With rev-vdW-DF2, we obtain for TaCp(CO)2 adsorbed on N-terminated ε-TaN(10-11) a nearest surface N distance from adsorbate Ta of 2.09 Å, a shortest adsorbate-surface Ta-Ta bond length of 2.87 Å, a nearest surface Ta distance from adsorbate C of 2.04 Å, a nearest surface Ta distance from adsorbate O of 2.05 Å, a longest Ta-C bond length in the adsorbate of 2.60 Å and a maximum C-C bond length within the adsorbate of 1.43 Å.